Compound & Space group & Case & Method & Formation energy from the elements [eV per atom] & experiment \\
\hline
YTiN & C2, #5 & - & r2SCAN & -1.32 & - \\
InAlSnO$_{4}$ & Pc, #7 & - & r2SCAN & -2.17 & - \\
Bi$_{2}$CuCoO$_{6}$ & Pnma, #62 & - & r2SCAN+U+rVV10 & -1.16 & - \\
CoAl$_{2}$Si & P2$_{1}$2$_{1}$2$_{1}$, #19 & - & r2SCAN & -0.28 & - \\
Rb4Pd2O(AsO4)2 & P42/m & - & vdW-DF-cx & -1.36 & - \\
NbGe5 & P21/c & - & r2SCAN & -0.09 & - \\
Ca$_{2}$GaSnN$_{3}$ & Pnma, #62 & - & r2SCAN & -0.77 & - \\
Be$_{8}$Ni$_{9}$Cr$_{13}$Sn$_{2}$O$_{40}$ & P-1, #2 & - & r2SCAN & -2.12 & - \\
WCu$_{3}$As$_{4}$ & Cm, #8 & - & r2SCAN+rVV10 & 0.01 & - \\
Mg2(CH2O2N)(BO3) & P21 & - & r2SCAN+rVV10 & -1.93 & - \\
MgPdV$_{2}$O$_{6}$ & C2/m, #12 & - & r2SCAN+U & -2.20 & - \\
ordered NiSe$_{0.5}$S$_{0.5}$ & P-6m2, #187 & - & r2SCAN+rVV10 & -0.42 & - \\
Cu2Mo2Te5 & R-3 & - & r2SCAN+rVV10 & -0.10 & - \\
K$_{4}$Na$_{2}$Hg$_{3}$PbSn$_{2}$ & Cmcm, #63 & - & r2SCAN+rVV10 & -0.27 & - \\
Ac$_{2}$Zn$_{3}$P$_{4}$ & Pmn2$_{1}$, #31 & no spin & r2SCAN+rVV10 & -0.97 & - \\
SrMn$_{3}$O$_{4}$ & Pnma, #62 & - & r2SCAN+U & -2.21 & - \\
AgTiVO5 & Cc & - & r2SCAN+rVV10 & -2.42 & - \\
Sr2Y2S5 & P21/m & - & r2SCAN & -2.42 & - \\
TiZnSn$_{6}$ & P3m1, #156 & - & r2SCAN & -0.02 & - \\
Ag$_{2}$SeS$_{4}$ & P1, #1 & - & r2SCAN & 0.04 & - \\
NbCrPt5 & Cm & - & r2SCAN & -0.54 & - \\
Zr$_{2}$W$_{3}$B$_{3}$ & Cmcm, #63 & - & r2SCAN & -0.54 & - \\
HfMn3Co8Si4 & Pm-3m & - & r2SCAN & -0.49 & - \\
SrVO$_{3}$ & R-3m, #166 & - & r2SCAN & -3.01 & - \\
CrIrO$_{5}$ & C2, #5 & - & r2SCAN & -1.25 & - \\
Sc$_{3}$TiMnP$_{5}$ & P3m1, #156 & - & r2SCAN+rVV10 & -1.37 & - \\
ordered Hg$_{0.5}$Zn$_{0.5}$Te & P-4m2, #115 & - & r2SCAN & -0.37 & - \\
Ti$_{2}$GeO$_{6}$ & Ibam, #72 & - & r2SCAN & -2.71 & - \\
Co2InAlO6 & C2/m & - & r2SCAN+U & -1.88 & - \\
gallium(I) oxide & Pca2$_{1}$, #29 & - & r2SCAN & -1.09 & Ga2O (phase not stated): formation enthalpy -82 kcal/mol, or -1.19 eV/atom (298 K) \\
BaAlSn$_{3}$ & C2/m, #12 & - & r2SCAN & -0.38 & - \\
Si$_{3}$BP$_{5}$ & P222, #16 & - & r2SCAN+rVV10 & -0.16 & - \\